DFT results

interfacial P occupying an Ge-or-Si site in the PtSi(110)/Si0.5Ge0.5(111) contact, 1.25×10¹⁴ per cm²
functional: r2SCAN
remark: the Fermi level reaches a band edge; a lone dopant may differ; an idealized interface; this method failed its lab check
electron Schottky barrier height: 0.66 eV
hole barrier height: -0.07 eV